Q: What does HSE06+D3 give for MgTe (space group No. 166) (uniaxial [11-20] strain of -1%)?
A: The frequency of the lowest Γ-point optical mode (negative values denote imaginary frequencies) is 61.57 1/cm.